| compound | space group | system | functional | remark | electron effective mass [m_e] |
|---|---|---|---|---|---|
| indium yttrium scandium nitride In4YSc3N8 | P3m1, no. 156 | ε_biax = -3% in the (11-20) plane, all other strains zero | PBEsol | - | 0.22 |
| Mn2PI | Cm, no. 8 | under uniaxial strain of -3% in the [100] direction | r2SCAN | doubtful | 0.68 |
| lead zirconium tin oxide Pb2ZrSnO6 | P4/mmm, no. 123 | - | PBEsol | - | 0.28 |
| Li9P2N | R-3m, no. 166 | +1.5% (10-10) biaxial strain | GLLB-SC | doubtful | 0.45 |
| AgBiCl4 | - | sheet | PBE | - | 0.55 |
| rhenium copper chloride ReCu2Cl6 | R-3, no. 148 | - | PBEsol | not the ground state; doubtful | 1.24 |
| HfTeO4 | Cmmm, no. 65 | - | PBEsol | doubtful | 0.43 |
| TiSiN2O | P21 | - | PBE | doubtful | 3.80 |